tetragonal Zn2SnGeP4 (I-4, #82)
functional: DFT (r2SCAN)
highest longitudinal-optic (LO) polar mode frequency: 381 cm^-1

KNdGeS4 (P21)
functional: r²SCAN and r²SCAN+rVV10
highest longitudinal-optic (LO) polar mode frequency: 444 cm^-1

orthorhombic Lu2Mo3O12
functional: DFT (r2SCAN)
highest longitudinal-optic (LO) polar mode frequency: 996 cm^-1

BaSrMgSbP (Cmc21)
functional: r²SCAN and r²SCAN+rVV10
highest longitudinal-optic (LO) polar mode frequency: 316 cm^-1